DFT results

With DFT-r2SCAN, we obtain for a (010) film of ScAlO3 (about 8 Å thick (on the ordered crystal's own axes), with In for the outermost Sc) a CBM depth below vacuum of 3.86 eV.
Calculations on the (11-20) facet of trigonal Hg3S2Se [P3m1] (film 8.4 angstroms in thickness) with DFT-HSE06 (remark: doubtful: the cells may differ in a second way, such as a distortion that only some of them made, so their differences needn't come from the stated change) yield a CBM depth below vacuum of 4.54 eV.
Calculations on the (100) facet of tetragonal CaBiO2I [I4mm] (film 6.0 angstroms in thickness) with DFT-r2SCAN yield a CBM depth below vacuum of 3.36 eV.
Calculations on the (100) facet of tetragonal AlTiTaO6 [P42nm] (film 4.6 angstroms in thickness) with DFT-HSE06 yield a CBM depth below vacuum of 4.17 eV.